BeHg2ZnTe4 (R3m) was studied in GGA-PBEsol, where its volume equals 30 Å³ per atom.